Computed values

Within ωB97M-V//ωB97X-D3(BJ), the gas-phase dissociative ionization e⁻ + GeMe3(NHMe) → GeMe3 + NHMe⁺ (rearranged) + 2 e⁻ (remark: not checked against measurements) is found to have a thermochemical threshold energy at 0 K of 9.42 eV.

Within r2SCAN+rVV10, one NH3 molecule in hydrogenated amorphous SiCN with 39 atomic percent hydrogen (simulated as Si₃₆N₂₂C₂₈H₅₄) (transition-state geometry, bottleneck of one simulation cell, centered 1.88 Å from the nearest atom of the unperturbed host, shortest guest–host contact 1.65 Å (H···H)) (remark: the glass is a bond-switching model; a lower path may be missing) is found to have a harmonic wavenumber of the guest with the glass held still (7th highest mode) of 480 cm-1, a harmonic wavenumber of the guest with the glass held still (8th highest mode) of 420 cm-1, a harmonic wavenumber of the guest with the glass held still (9th highest mode) of 290 cm-1, a harmonic wavenumber of the guest with the glass held still (10th highest mode) of 270 cm-1 and a harmonic wavenumber of the guest with the glass held still (11th highest mode) of 230 cm-1.

Within r2SCAN+rVV10, P21/c Hf₀.₅Zr₀.₅O₂ with 3.12% of the cations replaced by Ca, charge-balanced by O vacancies at 1.56% site concentration (in-plane lattice fixed to the polar phase's (001) plane at -1% biaxial strain, most stable orientation of this phase, one Zr₁₆Hf₁₅CaO₆₃ special quasirandom structure) is found to have an effective coordination number of Ca of 5.8, a mean bond length of Ca of 2.260 Å, an effective coordination number of Hf of 6.6, a mean bond length of Hf of 2.114 Å, an effective coordination number of Zr of 6.6 and a mean bond length of Zr of 2.128 Å.

Within r2SCAN+rVV10, an isolated slab with 6 metal-atom layers built from bulk ferroelectric Pca21 ZrO₂ in the (001) orientation (Ps along c, 1 × (NH₂⁻ on the + face, H⁺ on the − face) adsorbed per cell of area 27 Å²) (remark: not checked against measurements; sensitive to the arrangement of H) is found to have a vacuum level at the polarization's positive face minus that at its negative face of -1.36 eV.

An O atom (bonded to 1 In, 1 Ga and 1 Zn; 3.25 Å from the defect) at an O vacancy (charge +2; the missing O was bonded to 1 In, 1 Ga and 2 Zn; nearest metals Ga at 2.0 Å, Zn at 2.1 Å, Zn at 2.2 Å, In at 2.4 Å and Ga at 3.5 Å) in InGaZnO₄ with an amorphous structure was studied in r2SCAN meta-GGA (remark: not checked against measurements; a learned potential made the glass; without the cell's charged background, about 0.2 eV higher per unit of positive charge; with the core hole its sign may differ), where its initial-state O 1s binding-energy shift (relative to its element's mean in the defect-free film) equals -0.81 eV and its initial-state O 1s binding-energy shift (relative to the same atom without the defect) equals 0.15 eV.

The band of the antisymmetric C-H stretch of CH3 bonded to N (the higher in wavenumber of 2 such; 4 modes per cell) at the reacting site before the step O-H* + O-Hf(C5H5)(NMe2)2* → (O)2Hf(C5H5)(NMe2)* + HNMe2 (earlier: HfCp(NMe2)3 binds at O-H and loses NMe2 as HNMe2) on amorphous SiO₂ with 4.1 OH/nm² (cell area 1.5 nm²) was studied in r2SCAN+rVV10 (remark: such values missed their lab check in r2SCAN+rVV10; one small patch, and a learned potential made the glass), where its harmonic wavenumber (intensity-weighted mean) equals 3064 cm-1, its anharmonic wavenumber (Morse estimate) equals 2931 cm-1 and its harmonic wavenumber with D in place of H equals 2268 cm-1.

Within r2SCAN-D4//ωB97X-D3(BJ), the gas-phase dissociative electron attachment e⁻ + WOCl4(NCMe) → WOCl4⁻ + MeCN (NCMe: acetonitrile) (remark: not checked against measurements) is found to have a thermochemical threshold energy at 0 K of -2.68 eV.

Within harmonic transition-state theory on r2SCAN+rVV10//rev-vdW-DF2, the reaction AlCpCl2* → AlCpCl* + Cl* on Al/Ni-terminated NiAl(110) (remark: the same calculation in rev-vdW-DF2 missed its lab check on barriers) is found to have a log10 of the forward rate constant in s⁻¹ (200 °C) of 9.6, a log10 of the forward rate constant in s⁻¹ (300 °C) of 10.2, a log10 of the forward rate constant in s⁻¹ (400 °C) of 10.6, a log10 of the backward rate constant in s⁻¹ (300 °C, per site at unit coverages) of 10.8 and a log10 of the reaction probability per collision from the gas (300 °C) of 0.0.

Within r2SCAN+rVV10, the reaction Hf-O + NH3 → Hf-NH2 + H-O of one molecule with one Hf-O bond in amorphous-phase HfSiO₄ (one representative scissile bond (2.11 Å), attacked Hf centre bound to 6 O, leaving-group O bound to 1 Si and 2 Hf at 92° and 135° to the scissile bond) (remark: not checked against measurements; a learned potential made the glass; the search is unsure in glasses with a metal) is found to have an energy of the molecule beside the bond before it reacts (relative to the free gas and the empty glass) of -0.42 eV.

the gas-phase reaction CH3CH2SH + Si(NH2)(OSiH3)3 → NH3 + Si(OSiH3)3(SCH2CH3) (second reactant: a molecular model of an amino group on oxide; surface modeled: silicon oxynitride) was studied in transition-state theory with Eckart tunneling on r2SCAN-D4//ωB97X-D3(BJ) (remark: not checked against measurements), where its log10 of the rate constant in cm³ molecule⁻¹ s⁻¹ (100 °C, high-pressure limit) equals -30.9, its log10 of the rate constant in cm³ molecule⁻¹ s⁻¹ (200 °C, high-pressure limit) equals -28.1, its log10 of the rate constant in cm³ molecule⁻¹ s⁻¹ (300 °C, high-pressure limit) equals -26.2 and its log10 of the rate constant in cm³ molecule⁻¹ s⁻¹ (400 °C, high-pressure limit) equals -24.8.

Within HSE06 hybrid DFT, a substitutional nitrogen impurity (N_O) in an amorphous oxide of In and Zn in the atomic ratio 1:3 (O site originally coordinated by three Zn (1.95, 2.00, 2.03 Å) and one In (2.05 Å), EF at the CBM, referenced to ½N₂ and ½O₂) (remark: a learned potential made the glass; not checked against measurements, and a related check on crystals missed; a single hole may be bound too weakly; one site in one model) is found to have a formation energy (charge 0) of 4.86 eV.

Within LDA on r2SCAN+rVV10 geometries, a free-standing (101) film of 6 cation layers cut from tetragonal (P42/nmc) Hf0.5Zr0.5O2 (indexed on a 3.6 × 3.6 × 5.2 Å cell, Hf and Zr in alternate planes, bare, doped with 1 Ge for Hf per 45 Å² cell, dopants in the second cation layer) (remark: the same calculation in r2SCAN+rVV10 missed its lab check) is found to have a segregation energy from the film's middle (negative if favorable) of 0.069 eV per Ge.

Within r2SCAN + a Boltzmann size-effect model, D022 VNi₃ ((110) single crystal, transport along [11̄1], fully diffuse surface scattering (p = 0)) (remark: not checked against measurements; its bulk resistivity comes from a calculation that missed its lab check) is found to have a thin-film resistivity at 295 K (5 nm thick) of 24.6 μΩ cm, a thin-film resistivity at 295 K (10 nm thick) of 18.9 μΩ cm and a thin-film resistivity at 295 K (20 nm thick) of 15.8 μΩ cm.

the aqueous cleavage of the Si-Si bond of Si(OH)-Si at a corner of a ten-atom cage cut from silicon and capped with H, as on a (111) face (a cluster model of silicon) by HF (3 extra explicit H2O, [etchant] = 1 M, associative pathway) was studied in ωB97M-V/SMD//B3LYP-D4 (remark: this method missed its lab check), where its electronic energy of the reactant complex relative to the separated reactants equals -33.2 kJ/mol, its electronic energy of the first transition state relative to the separated reactants (Si-F forms and 2 H transfers) equals 4.9 kJ/mol, its electronic energy of the first intermediate relative to the separated reactants (adduct) equals -0.5 kJ/mol, its electronic energy of the second intermediate relative to the separated reactants (with the bond broken and a new group on the center) equals 35.0 kJ/mol, its electronic energy of the third transition state relative to the separated reactants (2 H transfers) equals 42.6 kJ/mol and its electronic energy of the product complex relative to the separated reactants equals -117.8 kJ/mol.

the elementary step CCHCHCHCCHO* + * → CCCHCHCCHO* + H* on Mo(111) was studied in optB88-vdW//rev-vdW-DF2 (remark: the same calculation in rev-vdW-DF2 missed its lab check), where its activation barrier from the adsorbed reactant equals 0.33 eV.

Within ωB97M-V/SMD//B3LYP-D4, the intermediate in the aqueous oxidation of the Si-Si bond of Si(SiH3)(CH3)(OH)-SiH3 (a cluster model of silicon with carbon) by peracetic acid (3 further explicit waters, etchant at 1 mol/L, multistep oxidation; at this point: adduct) is found to have a Si-Si Wiberg bond order (bond to the leaving group) of 0.94, an intrinsic atomic orbital charge on the central Si of 0.84 e and an intrinsic atomic orbital charge on the leaving Si of 0.37 e.

MeCp adsorbed on Ir(111) was studied in rev-vdW-DF2 (remark: this method missed its lab check), where its formation energy (against CH4(g) and H2(g)) equals 4.09 eV.

Sn-doped Si (Fd-3m, 3.12 at.% substitutional Sn, 1.5×10²¹ cm⁻³) (neutral dopants in a periodic supercell, undoped r2SCAN lattice parameters, without SOC) was studied in LAK on r2SCAN geometries (remark: the same calculation in HSE06 missed its lab check), where its calculated change in the band gap on doping (between the host-like band edges) equals -0.076 eV.

Ge at the [12̄10](101̄1) STGB in hcp Ru (tilt axis [12̄10], boundary plane (101̄1)) (solute coverage of one atom per 0.66 nm²) was studied in DFT (PBEsol) (remark: only its sign in r2SCAN was checked against measurements), where its Rice-Wang change in the work of separation per solute atom (negative if embrittling) (solute left where the cleavage finds it) equals -1.30 eV.

Within DFT (PBEsol), substitutional tin (SnNi) in fcc nickel (remark: the same calculation in RPBE missed its lab check) is found to have an isotropic principal value of the elastic dipole (positive if it expands the crystal) of 12.1 eV.

a neutral H atom interacting with a neutral Se atom in vacuum (lowest-energy state found, zero impact parameter, as a function of c.m. collision energy) was studied in scalar-relativistic PBE0 (remark: not checked against measurements), where its distance of closest approach (at 1000 eV) equals 0.1685 Å and its distance of closest approach (at 3000 eV) equals 0.0873 Å.

A Zn atom (bonded to 4 O; 3.13 Å from the defect) at interstitial H (charge -1; as a hydroxyl; nearest metals Zn at 2.3 Å, Zn at 2.4 Å, Ga at 2.5 Å, Zn at 2.5 Å and Zn at 2.6 Å) in amorphous oxide of Ga and Zn in the atomic ratio 1:5 was studied in LAK on r2SCAN geometries (remark: such values missed their lab check; a learned potential made the glass; it may ionize in a larger cell; metals trap two of the electrons, and in HSE06 such forms are almost never as stable as charge +1; includes a lasting rearrangement of the glass), where its quadrupole coupling C_Q of ⁶⁷Zn equals 19.0 MHz.

Cp adsorbed on Si-terminated CoSi2(111) precovered with 2.0 Co(Cp) per nm² (surface cell area 1.49 nm²) was studied in r2SCAN+rVV10//rev-vdW-DF2 (remark: the same calculation in rev-vdW-DF2 missed its lab check on clean surfaces), where its formation energy (against CH4(g) and H2(g)) equals 6.55 eV.

Within PBEsol on rescaled r2SCAN geometries, an unsupported 0.91-nm-thick nanosheet with (110) faces, made of molybdenum disilicide (I4/mmm, #139) (4 monolayers, 300 K, transport along [11̄1̄]) (remark: not checked against measurements) is found to have a ballistic conductance per width (Fermi level shifted by -0.2 eV) of 6.76 G₀/nm, a ballistic conductance per width (Fermi level shifted by -0.1 eV) of 5.88 G₀/nm, a ballistic conductance per width (Fermi level shifted by +0.1 eV) of 4.65 G₀/nm and a ballistic conductance per width (Fermi level shifted by +0.2 eV) of 5.26 G₀/nm.

Within PBEsol ΔSCF on r2SCAN+rVV10 geometries, a surface Ti atom (bonded to 3 O, and to 2 O of the adsorbate; 0.9 Å above the adsorbate-free surface's top heavy atom) beside reacted H2O2 (split into 2 × OH (on Ti)) on TiN(111), with a full layer of O in the places of the next N, and H on one O in three (coverage 1.08 per nm²) (remark: its lab check passed, but had no case like this; an idealized termination; other products may be lower) is found to have a core-level Ti 2p3/2 binding-energy shift (relative to the substrate's own line) of 1.30 eV.

Silicon-site chromium (CrSi) in 3C-silicon carbide was studied in DD-RSH-CAM (remark: a charge may not be stable; this method missed its lab check), where its highest stable charge equals 0.00 e and its lowest stable charge equals -1 e.

Within HSE06 (partly with r2SCAN force constants) + T-matrix and Boltzmann transport, aluminum at an interstitial site (Alᵢ) in rock-salt magnesia (1×10²⁰ cm⁻³ of defects in the +3 charge state, neglecting phonon-carrier scattering) (remark: the same calculation in r2SCAN missed its lab check on dopants that give free carriers; the defect's scattering is probably a little low) is found to have a mean phonon-defect scattering rate (2 THz) of 94 ns⁻¹, a mean phonon-defect scattering rate (3 THz) of 400 ns⁻¹, a mean phonon-defect scattering rate (4 THz) of 700 ns⁻¹, a mean phonon-defect scattering rate (6 THz) of 280 ns⁻¹, a mean phonon-defect scattering rate (8 THz) of 270 ns⁻¹ and a mean phonon-defect scattering rate (12 THz) of 340 ns⁻¹.

Within scalar-relativistic Hartree-Fock, an isolated pair of neutral He and Ga atoms (lowest electronic state found, head-on collision, by centre-of-mass energy) (remark: not checked against measurements) is found to have a distance of closest approach (at 1 eV) of 1.793 Å, a distance of closest approach (at 3 eV) of 1.408 Å, a distance of closest approach (at 10 eV) of 1.073 Å, a distance of closest approach (at 30 eV) of 0.823 Å, a distance of closest approach (at 100 eV) of 0.570 Å and a distance of closest approach (at 300 eV) of 0.3743 Å.

Within r2SCAN+rVV10 + transition-state theory with a kT/h prefactor, a Si dangling bond (backed by three O) near the interface of SiO2 on Si(001) (model 3) (3.6 Å into the amorphous SiO2 from interface 2, total charge 0, reaction: Si• + H2 → Si-H + H) (remark: one path at one site in one model; the same calculation in HSE06 missed its lab check) is found to have a log10 of the zero-point-corrected forward rate per second (at 125 °C) of 8.5 and a log10 of the zero-point-corrected forward rate per second (at 400 °C) of 10.5.

The reaction N-H* + BuCCH → N-(BuCCH·H)* (BuCCH = 1-hexyne) on a-Si₃N₄ with 4.3 NH₂/nm² and 4.3 NH/nm² (1.16 nm² supercell, gas pressure 10 Pa) was studied in transition-state theory on HSE06-D3(BJ)//r2SCAN+rVV10 (remark: r2SCAN+rVV10 missed its lab check on sticking probabilities; its edge-sharing tetrahedra may be unusually reactive; one patch of a glass that a learned potential made; the slab has a lower form; with estimated vibrations), where its Arrhenius activation energy of the reaction from the adsorbed state (250 °C) equals 1.82 eV, its log10 of the rate constant of the reaction from the adsorbed state in s⁻¹ (250 °C) equals -6.0, its log10 of the reverse rate constant in s⁻¹ (250 °C) equals -16.0 and its log10 of the reaction probability per collision (250 °C) equals -15.8.

Nitrogen-site oxygen (ON) in c-boron nitride (overall spin moment 0 μB when the defect charge is +1, 1 μB when it is 0) was studied in DD-r2SCAN + one-dimensional multiphonon theory with HSE06 coupling (remark: one charge is never the lowest (negative U); from an extrapolated curve; near or past the s-wave limit, so it only shows fast capture; such values missed their lab check badly, and real capture can be far faster), where its direct multiphonon capture cross-section at 300 K (electron capture at charge +1) equals 2.2e-12 cm².

the barium fluoride (211) surface (Fm3̄m, #225) (fluorite structure, 16.4 Å thick slab, relaxed (1×1) surface cell, cleaved between atomic planes 1.26 Å apart, Ba/F-terminated on both sides) was studied in r2SCAN meta-GGA (remark: may be a surface state), where its depth of the highest filled level below the vacuum level equals 7.46 eV.